Compound  Space group  System  Functional  Remark  Net magnetic moment [μB/atom]
VMn₂Ge  P4/mmm, #123  cell parameters taken from VMn₂Si  LDA  -  0.17
HoCsSe2  R-3m  -  r2SCAN  -  1.00
Co₅AgCu  I4mm, #107  -  PBEsol  -  1.16
TiMnO₃-II  -  pressure: 2.5 GPa  r2SCAN  -  0.00
CaMn2P2  I4/mmm  +1% biaxial strain in the (001) plane, other dimensions held  PBEsol  -  0.38
Cs₂MnF₆  P3̄m1, #164  -2% biaxial strain parallel to (0001)  PBEsol  -  0.33
MnPd₅As  P4/mmm, #123  -2% biaxial strain parallel to (001)  PBEsol  not the ground state  0.00
Ba₂PtNiO₆  Fm3̄m, #225  -  r2SCAN  -  0.40
YInMn₂O₇  Imma, #74  -  BLYP  -  0.55
La₂Co₄GeSb₃  P4̄m2, #115  -  r2SCAN  -  0.20
Fe9CoPt2  C2/m  +4.5% biaxial strain in the (001) plane, other dimensions held  PBEsol  -  2.32
FeAlSn  I4mm, #107  under biaxial strain of +2.25% in the (001) plane, other dimensions fixed  PBEsol  -  0.33